## monoclinic Ag2Ga2Te3Se (C2, monoclinic)
r²SCAN+rVV10 results
bulk modulus B0: 52 GPa

## orthorhombic Sr2CuSn6 (Amm2, orthorhombic)
r²SCAN results
bulk modulus B0: 45 GPa

## Bi5Al3Br12 (R-3c)
r²SCAN+rVV10 results
bulk modulus B0: 19 GPa

## triclinic Fe11Ti5O24 (P1, triclinic)
r²SCAN results
bulk modulus B0: 199 GPa

## trigonal PrIrI (P-3m1, trigonal)
r²SCAN+D4 results
bulk modulus B0: 38 GPa

## hexagonal BaZnGa (P-6m2, hexagonal)
r²SCAN+rVV10 results
bulk modulus B0: 39 GPa

## Ba3Mo2O8 (C2)
r²SCAN+U results
bulk modulus B0: 58 GPa

## trigonal Mn2TiSe6 (P-3m1, trigonal)
r²SCAN+rVV10 results
bulk modulus B0: 35 GPa